Calculated properties

We ran PET-OMAD-S (machine-learned potential) on Al4 As1 In2 P1 Sb4 (Cm) (shear strain of +2.25% between the [001] and [010] directions) and found that its energy relative to the unstrained structure is 1.108 meV atom⁻¹ and its shear stress is 0.555 GPa.